| formula | space group | system | theory | remark | result |
|---|---|---|---|---|---|
| aluminum nitride AlN | - | S(N)–Li(Al) center, charge +2, spin 3/2, about C3v symmetry, nucleus: N with 4 Al at 1.85 to 1.90 Å, 2.95 Å from the atom with the most spin, mean of 6 alike | r2SCAN on HSE06 geometries | the ground state is unsure; in a test radical the isotropic part was over 25% off the all-electron value | isotropic ¹⁴N hfcc 0.44 MHz; axial part b of the ¹⁴N hyperfine interaction (A∥ = a_iso + 2b) 0.47 MHz |
| h-BN | P63/mmc | Mg on B's site next to a vacancy of N, at the measured lattice, charge +1, spin 1/2, about Cs symmetry, nucleus: N with 3 B at 1.46 to 1.49 Å, 2.5 Å from the atom with the most spin, mean of 2 alike | DD-PBE0 on HSE06 geometries | - | isotropic ¹⁴N hfcc 1.97 MHz; axial part b of the ¹⁴N hyperfine interaction (A∥ = a_iso + 2b) 0.48 MHz; ¹⁴N quadrupole coupling constant e²qQ/h 0.77 MHz; spin density integrated over the atom's Voronoi cell 0.007 electrons |